Simulation summary

[DFT (PBEsol)] intermetallic CoPtNi in P3m1, (11-20) facet, thickness t = 5.2 Å: WF = 4.86 eV
[SevenNet-l3i5 (machine-learned potential)] In₃PSb₂ in P3m1: bulk modulus B = 42 GPa
[r2SCAN meta-GGA] face-centered cubic Rh, neutral boron interstitial defect, 27-atom cell, chemical potentials of the pure elements: formation energy E_f = -0.14 eV
[MACE-MPA-0 (machine-learned potential)] Ag2ZnSiSe4 in I-4: elastic constant C44 = 14.54 GPa, Poisson's ratio (Voigt–Reuss–Hill average) = 0.374, longitudinal wave velocity of the polycrystalline aggregate = 3.595 km/s, transverse sound velocity v_t of the polycrystalline aggregate = 1.614 km/s, Debye temperature Θ_D from the average sound velocity = 185.6 K
[AM05] Ni₂InSb (nickel indium antimonide) in Pmn2₁, (100) facet, thickness t = 3.8 Å: density of states within about 0.2 eV of the Fermi energy = 0.754 states/eV per atom
[DFT (PBEsol)] LiAgTa2O6 in R32: bulk modulus B = 165 GPa
[DFT (PBE)] intermetallic RuRhAl₂ in P4/mmm, (110) facet, thickness t = 8.5 Å: WF = 4.71 eV
[DFT (PBEsol)] GaAlAs₂ (gallium aluminum arsenide) in R3m, (11-20) facet, thickness t = 10.0 Å: surface energy = 0.75 J/m^2
[PBEsol+D3] Cd3S2Se in P3m1, neutral S interstitial, 36-atom cell: calculated max. energy gap near E_F = 0.660 eV, calculated gap between the highest occupied and lowest unoccupied levels = 0.660 eV
[LAK] Ta2Si3C5 in P3m1, B substituting for C (site 5 of 5), 20% B (remark: doubtful): density of states within about 0.4 eV of the Fermi energy = 0.236 states/eV per atom
[r²SCAN+rVV10] BiTeI in P3m1, sheet, 1 layer: cleavage energy = 0.23 J/m^2
[HSE06@PBE] chalcopyrite-type SnZnP₂, (110) facet, thickness t = 7.9 Å: calculated energy band gap = 1.31 eV; vs experiment: bulk SnZnP2 (chalcopyrite, I-42d): band gap = 1.6 eV (direct, approximate value)
[HSE06@PBE] In₂GaS₃ (indium gallium sulfide), isolated sheet: calculated energy band gap = 2.65 eV
[HSE06 hybrid DFT] Li₂AgCl₃ (lithium silver chloride) in Immm, (010) facet, thickness t = 10.5 Å: calculated E_g^dir = 4.639 eV
[LAK] AlBN₂ in Cm, sulfur-on-nitrogen substitution (4-fold site), 1/16 substitution (remark: doubtful: it includes the strain energy of another functional's geometry): substitution energy E_sub = 5.49 eV
[DFT (PBE)] YScInN₃ (yttrium scandium indium nitride), (110)-cut slab, approx. thickness 10 Å, Al instead of the outermost Y: ionization potential = 4.44 eV
[PBE0@PBE] beta-Si₃N₄, (0001) facet, thickness t = 7.3 Å: electron affinity = 3.04 eV; vs experiment: Si3N4 (amorphous): electron affinity = 2 eV
[MACE-MPA-0 (machine-learned potential)] t-Te, (0001) facet, thickness t = 9.9 Å (remark: doubtful): surface energy = 0.26 J/m^2
[DFT-LDA] RuB₂ (ruthenium boride) in Pmmn, (100) facet, thickness t = 4.3 Å: density of states within about 0.2 eV of the Fermi energy = 0.444 states/eV per atom
[PBE+D3(BJ)] intermetallic Au₄Al₅Ga₃ in P-43m, neutral gallium-on-gold antisite, 24-atom supercell: density of states within about 0.4 eV of the Fermi energy = 0.298 states/eV per atom
[DFT (PBEsol)] Pb₂SSe in R-3m, antimony-on-lead substitution, +1.5% biaxial strain in the (0001) plane (cubic {111}), 1 in 14 substituted (remark: doubtful): substitution energy E_sub = 0.73 eV
[r²SCAN+rVV10] 4H-SnS₂: calculated E_g^dir = 1.717 eV; vs experiment: SnS2 (CdI2 type, P-3m1): smallest direct gap = 2.88 eV (single crystal, forbidden direct transitions, optical absorption)
[DFT-LDA] intermetallic ZnAl₂ in Immm, (001) facet, thickness t = 16.9 Å: WF = 4.07 eV
[DFT (PBEsol)] InZr₂C MAX phase, aluminum-on-indium substitution, with 12.5% aluminum: a = 3.326 Å, c lattice constant = 14.88 Å, mean dopant–neighbour distance over the 12 closest atoms = 3.222 Å, volumetric strain based on volume per atom = -0.652 %